First-principles data

At the PBEsol+DMFT level, Ir2Cu2Ni (R-3m) (on the lattice of Ir2Cu2Pd) shows a highest long-lived on-site d-electron moment in the paramagnetic (PM) phase of 0.362 Bohr magnetons, a maximum instantaneous local moment of a d shell of 1.028 Bohr magnetons and a quasiparticle mass enhancement of 1.541.
According to GGA-PBEsol, B2PbS2Se2 (#5) has an average high-frequency dielectric constant of 9.105 and a mean long-wavelength refractive index of 3.018.
At the r²SCAN+rVV10 level, IrCoCuAl (F-43m) shows an enthalpy of formation of -0.26 eV atom⁻¹.
At the DFT-LDA level, Ag2Ge2LaSr (#164) (remark: doubtful: it includes the strain energy of another functional's geometry) shows an enthalpy of formation of -0.55 eV atom⁻¹.
At the CAM-B3LYP level, AlAs2In3Sb2 (#35) (-0.5% uniaxial strain along [010]) shows a theoretical smallest direct gap of 2.811 eV.
At the r2SCAN meta-GGA level, As3BaMg2PSr3 (#8) shows a hole conductivity effective mass (directional harmonic mean) of 0.506 m_0, a highest Γ-point phonon frequency of the simulation cell of 292.0 cm^-1 and a mixing enthalpy with respect to Cm BaSr3Mg2As4 and Cm BaSr3Mg2P4 of -2.731 meV atom⁻¹.
At the PET-OMAD-S (machine-learned potential) level, BaTiN2 (P4/nmm) shows a G_Hill of 48.70 GPa, an aggregate Young's modulus Y (VRH) of 126.8 GPa, a Poisson's ratio νH in the Hill approximation of 0.302, a longitudinal wave speed cL in a polycrystal of 5.504 km/s, an aggregate shear-wave velocity VS of 2.933 km/s and a Debye temperature from elastic constants of 390.1 K.
At the PBEsol+DMFT level, Rh3Sn (P63/mmc) (on the lattice of Ni3Sn) shows a highest long-lived on-site d-electron moment in the paramagnetic (PM) phase of 0.059 Bohr magnetons, a maximum instantaneous local moment of a d shell of 1.191 Bohr magnetons and a quasiparticle mass enhancement of 1.117.
According to vdW-DF2, Mg3Zn3S2Te2Se2 (Cm) has an enthalpy of formation of -1.02 eV atom⁻¹.
At the GW (G₀W₀@r²SCAN) level, MgS2 (#205) (+1% biaxial strain in the (001) plane) (remark: doubtful: the step to a band edge, which was taken from another method's bands, may not hold here) shows a theoretical energy gap of 4.22 eV.
At the HSEsol+SOC level, InGa2BP4 (Cm) shows a theoretical energy gap of 1.30 eV.
According to HSE06 hybrid DFT, YScC (P2/m) has a B0 of 77 GPa.
At the r2SCAN meta-GGA level, Al2N4SnZn (#82) shows a hole conductivity effective mass (directional harmonic mean) of 0.595 m_0.
According to GGA-PBEsol, AlF6HgRb (#149) (remark: doubtful) has a hole conductivity effective mass (directional harmonic mean) of 5.705 m_0.
According to PET-OMat-S (machine-learned potential), N6Nb5V (#189) has a B0 of 322 GPa.
According to HSE06 hybrid DFT, Au4PdSn (#12) has a lowest optical-branch frequency at the BZ center (negative for an imaginary mode) of 50.94 cm^-1.